Within HSE06 on r2SCAN geometries, a Ga atom (bonded to 4 O; to 5 O without the defect; 2.58 Å from the defect) at an O vacancy (charge +2; the missing O was bonded to 1 In and 2 Ga; nearest metals In at 2.4 Å, Ga at 2.5 Å, Ga at 2.6 Å, Ga at 2.8 Å and Ga at 3.2 Å) in indium gallium oxide (amorphous, 1 In per 2 Ga) (remark: such values missed their lab check; a learned potential made the glass; includes a lasting rearrangement of the glass; the sign means little, as η is near 1) is found to have a quadrupole coupling C_Q of ⁷¹Ga of -26.4 MHz.
A Ga atom (bonded to 4 O; 3.26 Å from the defect) at an O vacancy holding two H (charge +2; as one H on metal and a hydroxyl; the missing O was bonded to 2 Ga and 2 Zn; nearest metals Ga at 1.7 Å, Ga at 2.3 Å, Zn at 2.4 Å, Zn at 2.5 Å and Ga at 3.5 Å) in gallium zinc oxide (amorphous, 2 Ga per 1 Zn) was studied in LAK on r2SCAN geometries (remark: such values missed their lab check; a learned potential made the glass), where its quadrupole coupling C_Q of ⁷¹Ga equals -8.7 MHz.
A Ga atom (bonded to 4 O at 1.81 to 1.86 Å) in indium gallium oxide (amorphous, 1 In per 1 Ga) (sample 6, generated by quenching, no defect introduced) was studied in r2SCAN with semicore states (remark: such values missed their lab check; a learned potential made the glass), where its quadrupole coupling C_Q of ⁷¹Ga equals 16.6 MHz.
A Ga atom (bonded to 4 O; 3.97 Å from the defect) at interstitial H (charge -1; as H on metal; nearest metals Zn at 1.6 Å, Zn at 1.8 Å, In at 2.6 Å, Ga at 3.1 Å and Ga at 3.4 Å) in amorphous In-Ga-Zn-O (In:Ga:Zn = 2:3:1) was studied in LAK on r2SCAN geometries (remark: such values missed their lab check; a learned potential made the glass; usually not the lowest form at this charge; includes a lasting rearrangement of the glass), where its quadrupole coupling C_Q of ⁷¹Ga equals 13.8 MHz.
A Ga atom (bonded to 4 O; 2.74 Å from the defect) at an O vacancy (charge +2; the missing O was bonded to 2 Ga; nearest metals Ga at 2.7 Å, Ga at 2.7 Å, Ga at 2.9 Å, Ga at 2.9 Å and Ga at 3.4 Å) in indium gallium oxide (amorphous, 1 In per 5 Ga) was studied in LAK on r2SCAN geometries (remark: such values missed their lab check; a learned potential made the glass; includes a lasting rearrangement of the glass; the sign means little, as η is near 1), where its quadrupole coupling C_Q of ⁷¹Ga equals -31.7 MHz.
A Ga atom (bonded to 4 O; 3.39 Å from the defect) at an O vacancy (charge 0; the missing O was bonded to 2 Ga and 1 Zn; nearest metals Zn at 1.4 Å, Ga at 1.7 Å, Ga at 3.0 Å, Ga at 3.1 Å and Ga at 3.4 Å) in amorphous Ga-Zn oxide (Ga:Zn = 1:1) was studied in LAK on r2SCAN geometries (remark: such values missed their lab check; a learned potential made the glass; the sign means little, as η is near 1), where its quadrupole coupling C_Q of ⁷¹Ga equals 18.6 MHz.
A Ga atom (bonded to 4 O; 3.92 Å from the defect) at an O vacancy holding one H (charge +1; as H on metal; the missing O was bonded to 3 Ga; nearest metals Ga at 1.8 Å, Ga at 2.0 Å, Ga at 2.5 Å, Ga at 3.4 Å and In at 3.6 Å) in amorphous In-Ga-Zn-O (In:Ga:Zn = 1:4:1) was studied in r²SCAN (remark: such values missed their lab check; a learned potential made the glass), where its quadrupole coupling C_Q of ⁷¹Ga equals -17.7 MHz and its field-gradient asymmetry η equals 0.69.
Within r2SCAN with semicore states, a Ga atom (bonded to 5 O at 1.91 to 2.05 Å) in gallium zinc oxide (amorphous, 5 Ga per 1 Zn) (sample 3, generated by quenching, no defect introduced) (remark: such values missed their lab check; a learned potential made the glass) is found to have a quadrupole coupling C_Q of ⁷¹Ga of 14.0 MHz.